Calculated properties

Crystal & System & Method & Remark & Result \\
\hline
gaseous vinyltrimethylsilane (SiMe3(vinyl)) & Si atom (bonded to 4 C), isolated-molecule calculation & r2SCAN+rVV10 & - & bond length Si-C 1.87 Å \\
amorphous Al$_2$O$_3$ with 7.2 OH groups/nm² & Si atom (bonded to C and 3 Cl, and to O of the surface) of intact adsorbed Si(nPr)Cl3, θ = 0.90 nm⁻² & r2SCAN+rVV10 & one small patch, and a learned potential made the glass; the surface is metastable, as it has a lower form; at best metastable, as a reacted form is lower; a bond of the surface opens & bond length Si-C 1.87 Å; shortest bond length Si-Cl 2.08 Å; longest bond length Si-Cl 2.37 Å; bond length Si-O (to the surface) 1.73 Å; height above the adsorbate-free surface's top heavy atom 1.0 Å \\
β-Si3N4(0001) with 6.0 NH2 and 6.0 NH per nm² & Si atom (in C2H6ClSi; bonded to 2 C and Cl, and to N of the surface) of the adsorbed product of the step N-H* + SiMe3Cl → N-SiMe2Cl* + CH4, coverage 0.67 per nm² & r2SCAN+rVV10 & the product may have lower forms & bond length Si-C 1.86 Å; bond length Si-Cl 2.11 Å; bond length Si-N (to the surface) 1.70 Å; height above the adsorbate-free surface's top heavy atom 1.7 Å \\
clean (111) surface of iridium & Si atom (in C3H9Si; bonded to 3 C, and to Ir of the surface) of the adsorbed product of the step SiHMe3 → SiMe3* + H*, θ = 0.98 nm⁻² & r2SCAN+rVV10 & the product may have lower forms & bond length Si-C 1.88 Å; bond length Si-Ir (to the surface) 2.42 Å; height above the adsorbate-free surface's top heavy atom 2.5 Å \\